First-principles data

Formula & Space group & System & Method & Result \\
\hline
B$_{20}$Pb$_2$Sc$_4$Zr$_7$ & P$\bar{6}$m2, hexagonal & - & r2SCAN & average surface energy γ$_{avg}$ of the Wulff particle 1.02 J/m2; relative area of the most exposed facet family in the Wulff construction 75 %; equilibrium crystal shape (ECS) flatness 6.28; equilibrium crystal shape (ECS) elongation 1; ECS sphericity 0.56 \\
LiTa2N3 & P3112 & - & r2SCAN & average surface energy γ$_{avg}$ of the Wulff particle 1.30 J/m2; relative area of the most exposed facet family in the Wulff construction 100 %; equilibrium crystal shape (ECS) flatness 1.01; equilibrium crystal shape (ECS) elongation 1; ECS sphericity 0.81; energy of formation of a 5 nm nanocrystal -1.187 eV/atom \\
B$_2$NaNb$_6$O$_{11}$ & P$\bar{3}$m1, trigonal & face: (0 0 1) & r2SCAN & average surface energy γ$_{avg}$ of the Wulff particle 0.53 J/m2; relative area of the most exposed facet family in the Wulff construction 75 %; equilibrium crystal shape (ECS) flatness 6.1; equilibrium crystal shape (ECS) elongation 1; ECS sphericity 0.56; area fraction of {0001} facets in the Wulff shape 75 % \\
CsGdNi$_4$Si$_4$ & P4/mmm, tetragonal & - & r2SCAN & average surface energy γ$_{avg}$ of the Wulff particle 0.68 J/m2; relative area of the most exposed facet family in the Wulff construction 55 %; equilibrium crystal shape (ECS) flatness 2.88; equilibrium crystal shape (ECS) elongation 1; ECS sphericity 0.77; energy of formation of a 5 nm nanocrystal -0.342 eV/atom \\
As$_3$Na$_2$S$_2$Zr$_3$ & I4/mmm, tetragonal & face: (0 0 1) & r2SCAN+rVV10 & average surface energy γ$_{avg}$ of the Wulff particle 0.50 J/m2; relative area of the most exposed facet family in the Wulff construction 49 %; equilibrium crystal shape (ECS) flatness 2.03; equilibrium crystal shape (ECS) elongation 1; ECS sphericity 0.78; energy of formation of a 5 nm nanocrystal -1.240 eV/atom \\
Ir$_3$La$_{10}$Os$_7$Si$_{10}$ & P$\bar{4}$m2, tetragonal & - & r2SCAN & average surface energy γ$_{avg}$ of the Wulff particle 0.83 J/m2; relative area of the most exposed facet family in the Wulff construction 60 %; equilibrium crystal shape (ECS) flatness 3.08; equilibrium crystal shape (ECS) elongation 1; ECS sphericity 0.74; energy of formation of a 5 nm nanocrystal -0.628 eV/atom \\
CeZr2CN2 & C2/m & - & r2SCAN & average surface energy γ$_{avg}$ of the Wulff particle 1.22 J/m2; relative area of the most exposed facet family in the Wulff construction 59 %; equilibrium crystal shape (ECS) flatness 1.4; equilibrium crystal shape (ECS) elongation 1.02; ECS sphericity 0.80; energy of formation of a 5 nm nanocrystal -1.387 eV/atom \\
Co$_6$Cu$_3$LiO$_{12}$ & P$\bar{3}$1m, trigonal & - & r2SCAN & average surface energy γ$_{avg}$ of the Wulff particle 0.68 J/m2; relative area of the most exposed facet family in the Wulff construction 60 %; equilibrium crystal shape (ECS) flatness 3.26; equilibrium crystal shape (ECS) elongation 1; ECS sphericity 0.72; energy of formation of a 5 nm nanocrystal -1.144 eV/atom \\
trigonal BaSi$_2$ & P$\bar{3}$m1, trigonal & face: (0 0 1) & r2SCAN+rVV10 & average surface energy γ$_{avg}$ of the Wulff particle 0.65 J/m2; relative area of the most exposed facet family in the Wulff construction 28 %; equilibrium crystal shape (ECS) flatness 1; equilibrium crystal shape (ECS) elongation 1.35; ECS sphericity 0.93; energy of formation of a 5 nm nanocrystal -0.324 eV/atom \\
CsN$_{21}$O$_6$Ti$_{24}$ & P$\bar{3}$1m, trigonal & - & r2SCAN & average surface energy γ$_{avg}$ of the Wulff particle 0.68 J/m2; relative area of the most exposed facet family in the Wulff construction 72 %; equilibrium crystal shape (ECS) flatness 4.9; equilibrium crystal shape (ECS) elongation 1; ECS sphericity 0.60; energy of formation of a 5 nm nanocrystal -2.071 eV/atom \\
O$_{12}$Sb$_5$Sc$_3$ & I$\bar{4}$3m, cubic & - & r2SCAN & average surface energy γ$_{avg}$ of the Wulff particle 0.77 J/m2; equilibrium crystal shape (ECS) flatness 1; equilibrium crystal shape (ECS) elongation 1; ECS sphericity 0.96; energy of formation of a 5 nm nanocrystal -2.230 eV/atom \\
Cd$_8$Mn$_4$Ni$_8$W & P4/m, tetragonal & - & r2SCAN & average surface energy γ$_{avg}$ of the Wulff particle 0.82 J/m2; relative area of the most exposed facet family in the Wulff construction 73 %; equilibrium crystal shape (ECS) flatness 1; equilibrium crystal shape (ECS) elongation 1.99; ECS sphericity 0.83; energy of formation of a 5 nm nanocrystal 0.174 eV/atom \\
rutile O$_2$V & - & face: (0 0 1) & r2SCAN & average surface energy γ$_{avg}$ of the Wulff particle 0.45 J/m2; relative area of the most exposed facet family in the Wulff construction 78 %; equilibrium crystal shape (ECS) flatness 1; equilibrium crystal shape (ECS) elongation 3.02; ECS sphericity 0.76; energy of formation of a 5 nm nanocrystal -2.581 eV/atom \\
Rh & P6$_3$/mmc, hexagonal & - & r2SCAN & average surface energy γ$_{avg}$ of the Wulff particle 2.40 J/m2; relative area of the most exposed facet family in the Wulff construction 40 %; equilibrium crystal shape (ECS) flatness 1; equilibrium crystal shape (ECS) elongation 1.01; ECS sphericity 0.94; energy of formation of a 5 nm nanocrystal 0.285 eV/atom \\
Ba$_3$HfO$_5$ & P4/mmm, tetragonal & - & r2SCAN & average surface energy γ$_{avg}$ of the Wulff particle 0.72 J/m2; relative area of the most exposed facet family in the Wulff construction 43 %; equilibrium crystal shape (ECS) flatness 1.42; equilibrium crystal shape (ECS) elongation 1; ECS sphericity 0.84; energy of formation of a 5 nm nanocrystal -3.148 eV/atom \\
GaB6 & C2/m & - & r2SCAN & average surface energy γ$_{avg}$ of the Wulff particle 1.06 J/m2; relative area of the most exposed facet family in the Wulff construction 53 %; equilibrium crystal shape (ECS) flatness 2.19; equilibrium crystal shape (ECS) elongation 1.02; ECS sphericity 0.79; energy of formation of a 5 nm nanocrystal 0.170 eV/atom \\